Q: What does r2SCAN+rVV10 give for a surface O atom (bonded to 2 Hf; 0.3 Å below the surface's top heavy atom; one of 8 alike) of clean m-HfO2(001) (remark: the surface is metastable, as it has a lower form)?
A: The minimum O–Hf bond length is 1.99 Å and the d_max(O–Hf) is 2.08 Å.